compound	system	method	remark	log10[k(250 °C)/s⁻¹] for the adsorbed precursor state reacting
OH-terminated wz-CoO(0001), 5.7 bridge-bonded OH per nm², a model for cobalt's native oxide	reaction Ru(tmm)(CO)3 → Ru(tmm)(CO)2* + CO (Ru(tmm)(CO)3 = tricarbonyl(trimethylenemethane)ruthenium) at a full inhibitor layer of aniline (bound by aniline + OH* → C6H6N* + H2O; 3.6 per nm²), less one molecule per cell,, 10 Pa gas pressure, 1.40 nm² cell	transition-state theory on rev-vdW-DF2//r2SCAN+rVV10	not checked against measurements; from a constrained structure, not a true saddle; this method nearly closes the oxide's gap; with estimated vibrations	1.9
a-HfO2 with an OH site density of 6.7 sites/nm²	reaction SiMe3(NHSiMe3) → SiMe3* + NHSiMe3* (with one of the surface's OH pulled off it and onto the Si, so that the unit has no bond to the surface; SiMe3(NHSiMe3) = hexamethyldisilazane), 10 Pa gas pressure, 1.19 nm² cell	transition-state theory on HSE06-D3(BJ)//r2SCAN+rVV10	r2SCAN+rVV10 missed its lab check on sticking probabilities; one patch of a glass that a learned potential made; with estimated vibrations	-0.8
clean (100)-oriented TiN surface	reaction [C6H5O]* + Ru(tmm)(CO)3 → [C6H5O]Ru(tmm)(CO)2* + CO (Ru(tmm)(CO)3 = tricarbonyl(trimethylenemethane)ruthenium) at a full inhibitor layer of phenol (bound by phenol → C6H5O* + ½ H2; 5.6 per nm²), less one molecule per cell,, 10 Pa gas pressure, 1.78 nm² cell	transition-state theory on optB88-vdW//r2SCAN+rVV10	not checked against measurements; from a constrained structure, not a true saddle; with estimated vibrations	-60.1
Si(100)-(2×1) with one Si–NH2 and one Si–H per dimer and all Si–NH2 sites along the same edge of the row	reaction Si-H* + HfCp(NMe2)3 → Si-Hf(C5H5)(NMe2)2* + HNMe2 (HfCp(NMe2)3 = (cyclopentadienyl)tris(dimethylamido)hafnium), 10 Pa gas pressure, 1.18 nm² cell	transition-state theory on optB88-vdW//r2SCAN+rVV10	r2SCAN+rVV10 missed its lab check on sticking probabilities; a lower path may exist; with estimated vibrations	2.5